Simulation summary

With ωB97M-V/SMD//B3LYP-D4, we obtain for the second intermediate in the aqueous cleavage of the Si-Si bond of SiF2-Si on an edge of a ten-atom cage cut from silicon and capped with H, as on a (100) face (a cluster model of silicon) by HF with H3O⁺ (3 further explicit waters, etchant at 1 mol/L, its parts already together, associative path; at this point: with the bond broken and a new group on the center) a Wiberg index of the scissile Si–Si bond to the leaving group of 0.06, a q_IAO(central Si) of 1.67 e and a leaving-silicon IAO charge of -0.40 e.
Calculations on F-43m InSb containing 2.3×10²⁰ cm⁻³ of Sn_In defects (1.56% of In sites) (periodic array of neutral dopants, at the undoped r2SCAN+rVV10 lattice) with r2SCAN (remark: not checked against measurements) yield a Δ_SOC(EF − EC) for the undoped host with rigid bands at the same electron concentration n of -0.123 eV.
Calculations on a Zn atom (with a share of the trapped electrons; neighbours O at 1.97, 1.98 and 2.12 Å; nearest metal Zn at 2.49 Å; 1.86 Å from the defect) at an O vacancy (charge 0; the missing O was bonded to 1 Ga and 3 Zn; nearest metals Zn at 1.4 Å, Zn at 1.8 Å, Zn at 1.9 Å, Ga at 3.0 Å and Zn at 3.4 Å) in amorphous Ga-Zn oxide (Ga:Zn = 1:5) with r2SCAN (remark: such values missed their lab check; a learned potential made the glass; includes a lasting rearrangement of the glass) yield a zinc-67 quadrupolar coupling C_Q of 18.3 MHz and an asymmetry ηQ of the quadrupole coupling tensor of 0.79.
Calculations on the gas-phase ion-pair formation e⁻ + YH(NMe2)2 → Y(NMe2)2⁺ + H⁻ + e⁻ with PBE0-D3(BJ)//ωB97X-D3(BJ) (remark: not checked against measurements) yield a thermodynamic threshold energy at 0 K of 7.50 eV.
With B3LYP-D4/C-PCM, we obtain for the third transition state in the aqueous cleavage of the Si-N bond of SiF2-NH in the ring SiF2NH(SiH2NH)3 (a cluster model of silicon nitride) by HF (3 further explicit waters, etchant at 1 mol/L, associative path; at this point: Si-O forms) a d(Si–N) for the bond to the leaving group of 1.915 Å, a magnitude of the imaginary wavenumber of 76 cm-1, a length of the forming Si–O bond of 2.493 Å and a forming bond–leaving group bond angle of 75 °.
Calculations on the etch step (*O)3SiF + HF(g) + H2O(g) → (*O)2SiF2 + *OH + H2O(g) (HF breaking the Si-O back bond, with H2O as the proton's relay; biaxially strained by -2%) on α-cristobalite SiO2(101) with 4.9 single silanols per nm² (1.57 nm² cell) with r2SCAN+rVV10 yield a ΔZPE‡ (relative to the adsorbed state) of -0.04 eV, a ZPE correction to the transition-state energy relative to the separated reactants of 0.15 eV, a zero-point energy correction to the co-adsorption energy of the two reactant molecules of 0.18 eV and a ZPE contribution to the overall reaction energy (reactants and products both separated) of 0.10 eV.
Calculations on gaseous Mg(EtCp)(OH) (name: (ethylcyclopentadienyl)(hydroxo)magnesium) with PBE0-D3(BJ)//ωB97X-D3(BJ) (remark: not checked against measurements) yield a vertical ionisation energy (VIE) of 8.39 eV and an adiabatic ionization energy (AIE) of 8.07 eV.
Calculations on a substrate-free layer, 0.71 nm thick, parallel to the (001) plane of Os2Al3 (space group I4/mmm) (5 atomic layers, both faces Al-terminated and cut 1.26 Å above the next Os layer, 300 K, current along [110]) with r2SCAN (remark: not checked against measurements) yield a Sharvin conductance per width GSh/W at a Fermi-level offset of -0.2 eV of 5.70 G₀/nm, a Sharvin conductance per width GSh/W at a Fermi-level offset of -0.1 eV of 4.86 G₀/nm, a Sharvin conductance per width GSh/W at a Fermi-level offset of +0.1 eV of 3.99 G₀/nm and a Sharvin conductance per width GSh/W at a Fermi-level offset of +0.2 eV of 3.78 G₀/nm.
Calculations on Pt on Al's site in wurtzite AlN (space group P63mc) (charge +1, spin 1, about C3v symmetry, nucleus: Pt with 4 N at 2.03 to 2.05 Å, part of the defect and with the most spin) with DD-PBE0 on HSE06 geometries (remark: transition-metal guests' couplings missed their lab check; the orbital term is left out, and may be large) yield an axial hyperfine parameter b for platinum-195 (defined by A∥ = a + 2b) of -238 MHz.
With HISS, we obtain for a Mo vacancy near the amorphous SiO2/monolayer MoS2 interface (3.1 Å into the monolayer MoS2 from interface 2, at a site bonded to 6 S, Fermi level at the VBM of monolayer MoS2, against bcc Mo) (remark: one site in one model; a hybrid's energy for a metal is a doubtful reference; not checked against measurements) an E_f (q = -2) of 10.29 eV.
With HSE06, we obtain for host Si-O bond close to the interface of an amorphous La2O3 film on amorphous SiO2 (2.7 Å into the amorphous SiO2 from interface 1, total charge 0, reaction: Si-O + HCl → Si-Cl + H-O) (remark: one path at one site in one model; may include a change elsewhere in the stack; not checked against measurements) a forward activation energy of 3.02 eV, a reverse activation energy of 3.62 eV and an energy of reaction (final minus initial state) of -0.60 eV.
With r2SCAN with HSE06 band edges, we obtain for Nb at the Zn position (Nb_Zn) in cubic zinc sulphide a 0–0 transition energy for electron capture starting from charge state +2 of 2.55 eV, a lattice reorganization energy λ (e⁻ capture, initial q = +2) of 0.33 eV, an average vibrational quantum for electron capture by a centre of charge +2 of 32 meV, a S (Huang–Rhys, lower bound) for e⁻ capture at q = +2 of 10.3, a classical barrier for nonradiative electron capture in the +2 charge state of 3.74 eV and a FWHM at 300 K of the luminescence from electron capture by a centre of charge +2 of 0.33 eV.